Simulation summary

r2SCAN+rVV10 run on Q³ α-cristobalite SiO2(101) surface (4.9 SiOH nm⁻²), band of the antisymmetric W-F stretch of F bonded to W (mixed with the motion of the slab's own bonds; the higher in wavenumber of 2 such; 2 modes per cell) at the reacting site after the step O-SiMe3* + WF6 → O-WF5* + SiMe3F (earlier: SiMe3(NMe2) binds at O-H and loses NMe2 as HNMe2), 1.6 nm² surface cell (remark: such values missed their lab check in r2SCAN+rVV10; the product may have lower forms; less sure, as it couples to atoms that were held) finished: harmonic wavenumber (intensity-weighted mean) = 681 cm-1, harmonic wavenumber with D in place of H = 680 cm-1